Calculated properties

formula; symmetry; case; method; remark; result
beta-gallium oxide; #12; S_O-Li_Ga associate, charge -1, spin 1/2, on the Ga site with 4 O at a mean 1.84 Å and the O site with 3 Ga at a mean 1.91 Å, about Cs symmetry, nucleus: O with 3 Ga at 1.83 to 1.95 Å, 2.96 Å from the atom with the most spin, mean of 2 alike; DD-PBE0 on HSE06 geometries; this charge is never the stable one; "¹⁷O A_iso -8.51 MHz; anisotropic part b of the ¹⁷O hyperfine interaction (A∥ = a_iso + 2b) -3.97 MHz; ¹⁷O NQCC 5.66 MHz; integrated spin magnetization in the atom's Voronoi volume 0.023 electrons"
aqueous cleavage of the Si-Ge bond of SiH-Ge at a corner of a ten-atom cage cut from silicon and capped with H, as on a (111) face, with Si elsewhere (a cluster model of SiGe) by HF; -; associative pathway, 3 additional explicit waters, etchant concentration 1 mol/L; ωB97M-V/SMD//B3LYP-D4; this method missed its lab check; "Gibbs energy change ΔG for forming the prereaction complex from the separated reactants at 25 °C 27.9 kJ/mol; free energy of TS1 (Si–F formation with H transfer) relative to the isolated reactants at 25 °C 84.1 kJ/mol; Gibbs free energy at 25 °C of adduct intermediate Int1 referenced to the infinitely separated reactants 80.5 kJ/mol; ΔG(separated reactants → Int2) at 25 °C, with the bond cleaved and a new substituent on the central atom 84.9 kJ/mol; free energy of the H-transfer transition state TS3 relative to the isolated reactants at 25 °C 88.7 kJ/mol; free energy of the product complex with respect to the isolated reactants at 25 °C -8.3 kJ/mol"
HfCl4* + SiI3* → HfCl3* + SiClI3* on Si-terminated HfSi(210), indexed in the b < c < a setting; -; -; harmonic transition-state theory on RPBE//rev-vdW-DF2; "an adsorbate has partly split; close to its periodic image, so may depend on the cell's size; the barrier may be too low, as DFT didn't follow the whole path; a much lower path may exist"; "log10 of the forward reaction rate per site in s⁻¹ at unit coverages and 200 °C -8.8; log10 of the forward reaction rate per site in s⁻¹ at unit coverages and 300 °C -5.1; log10 of the forward reaction rate per site in s⁻¹ at unit coverages and 400 °C -2.5"
Sb-doped Ru(10-11) (one substitutional dopant, site 2.3 Å below the surface); -; -; rev-vdW-DF2; this method missed its lab check on pure metals; "Sb-on-Ru defect formation energy E_f (chemical potentials: gas-phase SbH3 − 3/2 H2 for Sb, elemental solid for Ru) -0.27 eV; segregation energy relative to the equivalent site 4.4 Å below the surface (negative if this site is favored) 0.23 eV"
ordered AlSb0.125As0.875; #216; Si_As defect, ordered alloy, 4b site with 4 Al nearest neighbors at an average distance of 2.48 Å, chemical potentials set to those of the pure elements; r2SCAN with HSE06 band edges; not checked against measurements; "ΔHf (EF = E_VBM + Eg/2) 1.94 eV; lowest-formation-energy charge state at midgap -1 e"
solid Sn(C5H8NS2)(tBu)2Cl (C5H8NS2 has SMILES S=C([S-])N1CCCC1); -; molecular crystal, space group P21/c, 8 formula units per primitive cell, an ordered model of a disordered crystal; PBE0-D4//rev-vdW-DF2; the same calculation in rev-vdW-DF2 missed its lab check on differences between like compounds; "magnitude of the static lattice energy (vibrations neglected) 119.0 kJ/mol; ΔH_subl at 298 K (est., static energy less 2RT) 114.1 kJ/mol; DFT-D4 dispersion term in the electronic sublimation energy 123.6 kJ/mol"
Si diffusion in the W bulk; -; -; PBEsol; the same calculation in r2SCAN missed its lab check; "substitutional silicon energy relative to the most stable silicon state there 0.00 eV; energy of the Si–vacancy pair on the W lattice sites above the Si ground-state configuration there 3.13 eV"
amorphous In-Ga-Zn-O (In:Ga:Zn = 5:1:6); -; "O atom (bonded to 1 In and 3 Zn; 3.78 Å from the defect) at an O vacancy holding one H (charge +1; as H on metal; the missing O was bonded to 4 Zn; nearest metals Zn at 1.9 Å, Zn at 1.9 Å, Zn at 1.9 Å, Zn at 2.2 Å and Ga at 3.4 Å)"; HSE06 on r2SCAN geometries; "such values missed their lab check; a learned potential made the glass"; electric quadrupole coupling constant C_Q of the O-17 nucleus -2.85 MHz
alpha-alumina; #167; As_O defect, net spin moment: 1 μB for charge +2, 0 μB for charge +1; DD-r2SCAN; "one charge is never the lowest (negative U); such barriers missed their lab check, and real ones can be far lower"; Eb (Marcus), hole capture, q = +1 1.11 eV
amorphous Si2N2O; -; reaction Si-N + HCl → Si-Cl + H-N of one molecule with one Si-N bond, mean over 3 typical bonds; r2SCAN+rVV10; "this method missed its lab check on reaction energies; a learned potential made the glass; many such bonds gave no path; at some sites the attacked bond doesn't fully break"; energy of the product minus that of the free molecule plus the empty glass 1.18 eV
substrate-free ultrathin film of anatase-type TiO2 (parent space group I41/amd, (101) orientation, 6 cation layers); -; (2×1) surface supercell, unpassivated, 2 Gd_Ti + 1 V_O per 39 Å², dopants in the central layers; r2SCAN+rVV10; "not checked against measurements; the k-mesh can miss a band edge; 4f levels left out"; "E_vac − E_VBM at the surface with the higher E_vac 7.71 eV; ionisation energy I measured to the lower of the slab's two vacuum levels 7.44 eV; EA (higher-vacuum-level surface) 4.94 eV; electron affinity relative to the lower of the film's two vacuum levels 4.68 eV; theoretical band-gap energy (counting any surface states) 2.77 eV"
reaction TaH3Cp2* → TaH3(Cp)* + (Cp)* on N-terminated ε-TaN(10-11); -; -; harmonic transition-state theory on rev-vdW-DF2; "this method missed its lab check on barriers; an adsorbate's ring lies on the surface, and has nearly left its metal; it probably has a faster way to split"; "log₁₀ of the forward rate constant kf (s⁻¹) at 200 °C 8.4; log₁₀ of the forward rate constant kf (s⁻¹) at 300 °C 9.3; log₁₀ of the forward rate constant kf (s⁻¹) at 400 °C 10.0"
CuO(s); P21/c; etch reaction CuO(s) + 2 HCl(g) + 2 PMe3(g) → CuCl2(PMe3)2(g) + H2O(g); rev-vdW-DF2//r2SCAN+rVV10; "only r2SCAN+rVV10 has a lab check's verdict; r2SCAN+rVV10 distorts this crystal's cell"; energy change of the overall reaction per etched atom -2.38 eV
Co(cyclo[C(CHCH3)CHCHCHCH])(EtCp) adsorbed on Co/Si-terminated CoSi2(110); -; -; rev-vdW-DF2; this method missed its lab check; E_form (ref. Co(s), CH4(g), H2(g)) 13.15 eV
gaseous OsBr2; -; name: osmium dibromide; G0W0@ωB97X-D3(BJ)//ωB97X-D3(BJ); not checked against measurements; "EB of occupied level 7 (numbered from the HOMO, degenerate levels grouped) 12.5 eV; EB of occupied level 8 (numbered from the HOMO, degenerate levels grouped) 13.5 eV; EB of occupied level 9 (numbered from the HOMO, degenerate levels grouped) 13.9 eV; EB of occupied level 10 (numbered from the HOMO, degenerate levels grouped) 14.5 eV; EB of occupied level 11 (numbered from the HOMO, degenerate levels grouped) 24.1 eV; EB of occupied level 12 (numbered from the HOMO, degenerate levels grouped) 24.6 eV"
a-Si3N4 with NH2 and NH surface densities of 4.3 and 4.3 nm⁻²; -; "band of the Si-N stretch of NH2 bonded to Si (mixed with the wag of NH2 bonded to Si; the lower in wavenumber of 2 such; one mode per cell) at the reacting site before the step N-H* + SiMe3(NMe2) → N-SiMe3* + HNMe2, in-plane cell area of 1.2 nm²"; PBEsol; "not checked against measurements; one small patch, and a learned potential made the glass; rough, from few k-points"; IR intensity per cell summed over both in-plane directions 140 km/mol
amorphous Ga-Zn-O with Ga:Zn = 1:1; -; "Zn atom (neighbours O at 1.90, 1.95 and 2.05 Å; nearest metal Zn at 2.85 Å; 2.08 Å from the defect) with the most spin in its sphere at an O vacancy holding one H (charge 0; as H on metal; the missing O was bonded to 1 Ga and 2 Zn; nearest metals Ga at 1.7 Å, Zn at 2.0 Å, Zn at 2.1 Å, Ga at 2.9 Å and Zn at 3.3 Å)"; LAK on r2SCAN geometries; "not checked against measurements; a learned potential made the glass; it may ionize in a larger cell; the isotropic part lacks core polarization; this form is never the stable one in HSE06"; "isotropic HFCC of ⁶⁷Zn 543 MHz; smallest-magnitude principal value of the ⁶⁷Zn hyperfine tensor 530 MHz; principal ⁶⁷Zn hyperfine coupling constant of intermediate magnitude 532 MHz; largest-magnitude ⁶⁷Zn A-tensor principal component 568 MHz"
interstitial oxygen near the 4H-SiC(0001)/Al2O3 interface; -; 0.4 Å into the amorphous Al2O3 from interface 2, the C face, (000-1), of 4H-SiC against Al2O3, bonded to 1 C + 2 Si at charge +2, bonded to 1 Al + 1 C at charge -2; HSE06; "one site in one model; a metastable level; includes a wider rearrangement of the stack; involves a charge that breaks a bond of the interface's own; not converged with the cell's size; this method missed its lab check; includes rebonding"; mass-weighted structural difference between the equilibrium geometries in charge states 0 and -1 11.6 amu^½ Å
amorphous In-Zn-O with In:Zn = 5:1; -; "In atom (bonded to 5 O; 2.82 Å from the defect) at interstitial H (charge +1; as a hydroxyl; nearest metals In at 2.6 Å, In at 2.7 Å, In at 2.8 Å, In at 2.9 Å and In at 3.1 Å)"; LAK on r2SCAN geometries; "such values missed their lab check, which had only other elements; a learned potential made the glass"; ¹¹⁵In NQCC (C_Q) 235 MHz
amorphous In-Zn-O with In:Zn = 2:1; -; "O atom (bonded to 3 In; 2.95 Å from the defect) at an O vacancy with one H 2.8 Å away (charge -1; as H on metal; the missing O was bonded to 3 In; the metals nearest to the vacant site are In at 1.4 Å, Zn at 2.0 Å, Zn at 2.4 Å, In at 2.5 Å and Zn at 3.2 Å)"; LAK on r2SCAN geometries; "such values missed their lab check; a learned potential made the glass; the structure isn't a minimum in HSE06; it may ionize in a larger cell; metals trap two of the electrons, and in HSE06 such forms are almost never as stable as charge +1"; electric quadrupole coupling constant C_Q of the O-17 nucleus 4.60 MHz
AlN(10-10), with one OH on each top Al and one H on each top N; -; "band of the rock of CH3 bonded to N (the 2nd highest in wavenumber of 3 such; 3 modes per cell) at the reacting site after the step O-H* + Hf(NMe2)4 → O-Hf(NMe2)3* + HNMe2, 0.9 nm² cell"; r2SCAN+rVV10; "noisy force constants; the product may have lower forms"; "minimum harmonic wavenumber among the band's modes 1140 cm-1; position of the band's highest-lying mode in the harmonic approximation 1150 cm-1"
a-La2Si2O7; -; reaction Si-O + H2S → Si-SH + H-O of one molecule with one Si-O bond, at one 1.61 Å bond chosen for a low-energy saddle point, where the Si under attack has 4 O neighbours and the leaving O has 1 Si and 2 La, its other bonds lying at 99° and 109° to this one; r2SCAN+rVV10; "a learned potential made the glass; other bonds change too"; zero-point shift in the energy of the molecular precursor state at the bond (free gas and empty glass as reference) 0.15 eV
single Rh atom adsorbed at an A-type, square-microfaceted step of Ni(111); -; -; transition-state theory on RPBE; "the same calculation in r2SCAN+rVV10 missed its lab check on barriers; the prefactor is assumed, and may be tenfold off"; "exchange-mediated step-descent rate per path, 25 °C 1e+09 s⁻¹; exchange-mediated step-descent rate per path, 100 °C 4.7e+09 s⁻¹; exchange-mediated step-descent rate per path, 250 °C 2.6e+10 s⁻¹; exchange-mediated step-descent rate per path, 400 °C 6.8e+10 s⁻¹"
Si(100)-(2×1):Cl with one Cl per dimer atom; -; "etch step (*Si)2(*SiCl)SiCl → the surface without it + SiCl2(g) (SiCl2 leaving, with its neighbour's Cl; doped with P; P in place of a subsurface Si, two bonds from the site), simulation cell of 1.18 nm²"; RPBE//r2SCAN+rVV10; "r2SCAN+rVV10 missed its lab check on desorption; a state is metallic, and so sensitive to the k-mesh; for the first to leave a perfect terrace; for very heavy doping, and the dopant's effect is uncertain by about 0.1 eV"; ΔE_rxn (to separated products) 3.32 eV